- TaV2Ni6Mg3 in Cmmm: GGA-PBEsol (remark: without LO-TO splitting) maximum zone-center phonon frequency (no LO-TO splitting) 362 1/cm
- BaSrPd2Rh4In8 in P2/m, monoclinic: PET-OMat-S (machine-learned potential) (remark: without LO-TO splitting) maximum zone-center phonon frequency (no LO-TO splitting) 181 1/cm
- TaZn3 in I4/mmm, tetragonal: GGA-PBEsol (remark: without LO-TO splitting) maximum zone-center phonon frequency (no LO-TO splitting) 216 1/cm
- Ca3AsBrCl2 in P4/mmm: PET-MAD-S 1.6+D3(BJ) (machine-learned potential) (remark: without LO-TO splitting) maximum zone-center phonon frequency (no LO-TO splitting) 262 1/cm
- Zn3STe2 in P3m1, trigonal: GAM (remark: without LO-TO splitting) maximum zone-center phonon frequency (no LO-TO splitting) 296 1/cm
- Sc4SeS4 in C2/m, monoclinic: PET-MAD-S 1.6 (machine-learned potential) (remark: without LO-TO splitting) maximum zone-center phonon frequency (no LO-TO splitting) 331 1/cm
- TiCoFe4 in F-43m, cubic: PET-OMat-S (machine-learned potential) (remark: without LO-TO splitting) maximum zone-center phonon frequency (no LO-TO splitting) 425 1/cm
- Zn2HfPbO6 in R3, rhombohedral: SevenNet-0 (machine-learned potential) (remark: without LO-TO splitting) maximum zone-center phonon frequency (no LO-TO splitting) 684 1/cm
- Mn2CuGa in F-43m: PET-OMat-S (machine-learned potential) (remark: without LO-TO splitting) maximum zone-center phonon frequency (no LO-TO splitting) 219 1/cm
- In2Al6As7Sb in P3m1, trigonal: PET-OMat-S (machine-learned potential) (remark: without LO-TO splitting) maximum zone-center phonon frequency (no LO-TO splitting) 359 1/cm
- ZnBr3 in C2, monoclinic: PET-OMat-S (machine-learned potential) (remark: without LO-TO splitting) maximum zone-center phonon frequency (no LO-TO splitting) 213 1/cm
- Zr2Pt7 in C2/m, monoclinic: EAM (force field) (remark: without LO-TO splitting) maximum zone-center phonon frequency (no LO-TO splitting) 190 1/cm
- C5H5BrNO4Re in P-1, triclinic, under an applied pressure of 3 GPa: HSE06+D3(BJ) (remark: without LO-TO splitting) maximum zone-center phonon frequency (no LO-TO splitting) 3411 1/cm
- NbMoN2 in P-6m2, hexagonal: optB88-vdW (remark: without LO-TO splitting) maximum zone-center phonon frequency (no LO-TO splitting) 563 1/cm
- In2SeS in P2_1/m, monoclinic: rev-vdW-DF2 (remark: without LO-TO splitting) maximum zone-center phonon frequency (no LO-TO splitting) 274 1/cm
- MgIn2 in I4/mmm, tetragonal, +4.5% [110] uniaxial strain: vdW-DF-cx (remark: doubtful: the differences between the cells may be largely numerical noise or rounding; without LO-TO splitting) maximum zone-center phonon frequency (no LO-TO splitting) 198 1/cm
- Sc3Rh2Pt in P4/mmm, tetragonal: HISS (remark: without LO-TO splitting) maximum zone-center phonon frequency (no LO-TO splitting) 302 1/cm
- MgHg2Zn2Se5 in R3m, rhombohedral: GGA-PBEsol (remark: without LO-TO splitting) maximum zone-center phonon frequency (no LO-TO splitting) 300 1/cm
- L12 TiPd3, (111) biaxial strain, ε = -2.4%: GGA-PBEsol (remark: without LO-TO splitting) maximum zone-center phonon frequency (no LO-TO splitting) 256 1/cm
- Cu2AuIn4 in C2/m, monoclinic: SevenNet-l3i5 (machine-learned potential) (remark: without LO-TO splitting) maximum zone-center phonon frequency (no LO-TO splitting) 170 1/cm
- SrAg2Al2 in P4/nmm, tetragonal: HSE06 hybrid DFT (remark: without LO-TO splitting) maximum zone-center phonon frequency (no LO-TO splitting) 242 1/cm
- Ta8Zn in I4/mmm, tetragonal: PET-OMAD-S (machine-learned potential) (remark: without LO-TO splitting) maximum zone-center phonon frequency (no LO-TO splitting) 188 1/cm
- P8TeSe11 in P1, triclinic: MACE-MPA-0+D3(BJ) (machine-learned potential) (remark: without LO-TO splitting) maximum zone-center phonon frequency (no LO-TO splitting) 292 1/cm
- In2Ga3Al3Sb8 in P3m1, trigonal: PET-OMat-S (machine-learned potential) (remark: without LO-TO splitting) maximum zone-center phonon frequency (no LO-TO splitting) 304 1/cm
- C15 LaNi2 in Fd-3m: optPBE-vdW (remark: without LO-TO splitting) maximum zone-center phonon frequency (no LO-TO splitting) 203 1/cm
- B2PN in Amm2, orthorhombic: rev-vdW-DF2 (remark: without LO-TO splitting) maximum zone-center phonon frequency (no LO-TO splitting) 1235 1/cm
- NiPt5Cu4 in P4/mmm, tetragonal: PET-OMat-S (machine-learned potential) (remark: without LO-TO splitting) maximum zone-center phonon frequency (no LO-TO splitting) 234 1/cm
- Sn3As4 in P-43m, cubic, under an applied pressure of 3 GPa: r2SCAN meta-GGA (remark: without LO-TO splitting) maximum zone-center phonon frequency (no LO-TO splitting) 236 1/cm
- Cu3Bi3Te5Se in Cm, monoclinic: PET-OMAD-S (machine-learned potential) (remark: without LO-TO splitting) maximum zone-center phonon frequency (no LO-TO splitting) 218 1/cm
- Y2CoAgO6 in R-3, rhombohedral: PET-OMat-S (machine-learned potential) (remark: without LO-TO splitting) maximum zone-center phonon frequency (no LO-TO splitting) 565 1/cm
- Sr2NiO3Br in P4/nmm, tetragonal: GGA-PBEsol (remark: without LO-TO splitting) maximum zone-center phonon frequency (no LO-TO splitting) 570 1/cm
- CuTi2Te4 in C2/m: HSE06 hybrid DFT (remark: without LO-TO splitting) maximum zone-center phonon frequency (no LO-TO splitting) 281 1/cm